{"formula": "Sr2Pt3AgGe4", "sg": "C222", "case": "In_Ge (site 3 of 3), substitution level 1/12", "xc": "MS1", "density of states within about 0.4 eV of the Fermi level [states/eV per atom]": 0.436}
{"formula": "SrMoNiP2", "sg": "I-4m2", "case": "(100) face, 5.8 Å slab", "xc": "hybrid DFT (HSE06)", "calculated band gap [eV]": 0.00}
{"formula": "MnAu5Cu", "sg": "P4/mmm", "xc": "HISS", "density of states within about 0.4 eV of the Fermi level [states/eV per atom]": 0.186, "spin polarisation near the Fermi level [%]": -0.81, "largest spin moment on one atom [μB]": 4.639}
{"formula": "RuCo2NiAl4", "sg": "P4/mmm", "xc": "hybrid DFT (HSE06)", "calculated band gap [eV]": 0.00}
{"formula": "Sc2Pb3Ge", "sg": "Pm", "xc": "PET-MAD-S 1.6 (machine-learned potential)", "elastic Debye temperature [K]": 181.3}
{"formula": "SrInP", "sg": "P4/nmm", "case": "(100) face, 8.6 Å slab", "xc": "TM", "work function [eV]": 3.35}
{"formula": "W2MoVTe8", "sg": "P3m1", "xc": "r2SCAN+rVV10", "lattice constant a [Å]": 3.555, "lattice constant c [Å]": 28.28}
{"formula": "Sr3Au4Al2", "sg": "C2/m", "case": "Pt_Au (3-fold site), substitution level 1/12", "xc": "r2SCAN+D3(BJ)+SOC", "density of states within about 0.4 eV of the Fermi level [states/eV per atom]": 0.498}
{"formula": "FrTl2Cl3", "sg": "I4/mmm", "case": "neutral Tl_Fr, 30-atom host supercell", "xc": "hybrid DFT (HSE06)", "calculated widest gap near the Fermi level [eV]": 4.030, "calculated gap between filled and empty levels [eV]": 4.030}
{"formula": "MgLa2ZrO6", "sg": "P21/c", "xc": "DFT (PBEsol)", "remark": "doubtful", "hole mass (harmonic mean over directions) [m_e]": 1.762}
{"formula": "NbWRu2O8", "sg": "Pmmm", "case": "neutral v_Ru (site 1 of 2), 36-atom host supercell", "xc": "HLE17", "density of states within about 0.4 eV of the Fermi level [states/eV per atom]": 0.555}
{"formula": "MgVO3", "sg": "Cmcm", "case": "Cd_V, substitution level 1/8", "xc": "DFT (PBEsol)", "net spin moment of the cell [μB]": 5, "largest spin moment on one atom [μB]": 0.732}